Zn2InAlO5 (P63/mmc): theory against experiment

Lattice constant a
- calculated, DFT (PBEsol): 3.258 Å
- calculated, DFT (r2SCAN): 3.249 Å
- experiment: 3.295 Å ((1,2)-type)

Lattice constant c
- calculated, DFT (r2SCAN): 22.34 Å
- calculated, DFT (PBEsol): 22.34 Å
- experiment: 22.56 Å ((1,2)-type)